According to HSE06, (V_O + F) near the interface of amorphous SiO2 with overlying monoclinic HfO2(001) (0.8 Å from interface 2, on the monoclinic HfO2 side) (remark: one site in one model; a lower state of another sort isn't counted; not checked against measurements) has a binding energy (positive if bound) relative to a free F atom (Fermi level at the VBM of monoclinic HfO2) of 3.49 eV and a binding energy (positive if bound) relative to a free F atom (Fermi level at mid-gap of monoclinic HfO2) of 6.33 eV.
At the PBE0-D3(BJ)/SMD//B3LYP-D4 level, the aqueous cleavage of the Si-O bond of Si(NH2)2(OH)-OSiH3 (a cluster model of silicon oxynitride) by HO2⁻ (keeping its O-O bond) (associative pathway, 3 additional explicit waters, etchant concentration 1 mol/L) (remark: this method missed its lab check; probably overstates the barrier, as another protonated group would leave first) shows a Gibbs free energy barrier at 25 °C (largest rise from the reactants or any preceding minimum, including off-path minima) of 56.8 kJ/mol and a decadic logarithm of the Eyring–Polanyi rate per bond in s⁻¹ at 25 °C with etchant at 1 mol dm⁻³ of 2.9.
At the r2SCAN level, an O atom (bonded to 2 In and 2 Zn at 1.98 to 2.22 Å) in non-crystalline In–Ga–Zn oxide with [In]:[Ga]:[Zn] = 2:1:3 (sample 7, generated by quenching, no defect introduced) (remark: such values missed their lab check; a learned potential made the glass) shows a ¹⁷O C_Q of -2.86 MHz and an asymmetry ηQ of the quadrupole coupling tensor of 0.20.
At the LAK on r²SCAN geometries level, an O atom (bonded to 2 In and 1 Ga; 3.99 Å from the defect) at interstitial H (charge +1; as a hydroxyl; nearest metals In at 2.4 Å, Ga at 2.4 Å, Ga at 2.5 Å, In at 2.6 Å and In at 3.8 Å) in amorphous indium gallium oxide with an atomic In:Ga ratio of 1:1 (remark: such values missed their lab check; a learned potential made the glass) shows a ¹⁷O C_Q of 5.83 MHz.
According to PBEsol on HSE06 geometries, C on Al's site next to Ge on Al's site in alpha-Al2O3 [R-3c] (charge +1, spin 1/2, about C3 symmetry, nucleus: Al with 6 O at 1.84 to 1.97 Å, 2.84 Å from the atom with the most spin, mean of 3 alike) (remark: the isotropic part lacks core polarization) has a ²⁷Al Fermi contact coupling A_iso of 2.86 MHz and an axial part b of the aluminum-27 hyperfine interaction (A∥ = A_iso + 2b) of 0.96 MHz.
At the rev-vdW-DF2 level, a 3-atom In cluster on 4H-SiC(0001), with one H on each top Si atom (lowest form found, unreacted with the surface) (remark: the same calculation in r2SCAN+rVV10 missed its lab check; a cluster changed between flat and heaped in this method) shows an energy gain per atom on clustering of isolated adatoms (positive if clustering is favourable) of 0.70 eV, a detachment energy of one atom to an isolated adatom of 1.09 eV and a per-atom atomisation energy of the adsorbed cluster into gas-phase atoms, leaving the clean slab of 1.11 eV.
According to r²SCAN+rVV10, t-phase (P42/nmc) HfO2 containing 6.25 at.% La on a cation basis and compensating V_O on 1.56% of the O sites, with La successively filling adjacent cation planes parallel to (001) of the polar phase (Hf30La2O63 periodic cell, no epitaxial constraint, relaxed lattice) (remark: the tetragonal cell is distorted, and is tetragonal only on average) has a ⟨Z*⟩ of La of 4.24 e, a ⟨Z*⟩ of Hf of 5.23 e and a ⟨Z*⟩ of O of -2.62 e.
According to r2SCAN, the (N_B + H_i) complex in h-boron nitride (at the measured lattice, charge 0, Cs symmetry, atom: the defect's N, with 2 N as neighbours) has a N-N-N bond angle of 114 deg.